{"formula": "LiNbO3-type lithium tantalate", "case": "Au atom occupying a Ta lattice site (Au_Ta), chemical potentials referenced to the elemental phases", "xc": "rev-vdW-DF2 with HSE06 band edges", "remark": "not checked against measurements", "formation energy with Fermi level in mid gap [eV]": 11.62, "most stable charge with Fermi level in mid gap [e]": 0.00}
{"formula": "ZnSnO3 in non-crystalline form", "case": "reaction Zn-O + H2O → Zn-OH + H-O of one molecule with one Zn-O bond, at one 1.98 Å bond picked for a low product, with the attacked Zn bonded to 5 O, and the leaving O to 2 Zn and 2 Sn at angles of 94°, 102° and 108° to the bond", "xc": "r2SCAN+rVV10", "remark": "this method missed its lab check on reaction energies; a learned potential made the glass; other bonds change too; the search is unsure in glasses with a metal; the attacked bond doesn't fully break", "free energy of reaction (each gas at 1 bar, 25 °C) [eV]": 0.11, "free energy of reaction (each gas at 1 bar, 400 °C) [eV]": 0.78, "free energy of reaction (each gas at 1 bar, 900 °C) [eV]": 1.63}
{"formula": "AlSb (110) surface, otherwise clean", "case": "reaction H2(g) + CH3* → H* + CH4(g) (exchange with a surface group; the molecule's H atom bonds to the surface group's C atom, and the rest of the molecule stays on the surface) at a surface Al atom, H on an adjacent Sb, 1.61 nm² surface cell", "xc": "transition-state theory on r2SCAN+rVV10", "remark": "not checked against measurements", "log10 of the rate of crossing the barrier in s⁻¹ (from the gas at 1 Torr, per free site, 400 °C)": -5.6, "log10 of the rate of crossing the barrier in s⁻¹ (from the gas at 1 Torr, per free site, 550 °C)": -4.0, "log10 of the rate of crossing the barrier in s⁻¹ (from the gas at 1 Torr, per free site, 700 °C)": -2.9}
{"formula": "hydrolytic cleavage of the zirconium–oxygen bond of the ZrO2 model compound Zr(OH)3-OZr(OH)3 by H2O in an aqueous medium", "case": "with 1 more explicit water, in pure H2O, by hydrolysis", "xc": "PBE0-D3(BJ)/SMD//B3LYP-D4", "remark": "this method missed its lab check; the change with temperature is unreliable; the metal has fewer neighbors than in many solids, so may react far more easily than its film; the metal may hold too few waters; ωB97M-V's barriers on metals are below measured ones; forms with a further bridge, which can be much lower, were left out", "log10 of the Eyring rate per bond in s⁻¹ (80 °C, in pure water)": 6.0, "log10 of the Eyring rate per bond in s⁻¹ (160 °C, in pure water)": 7.2}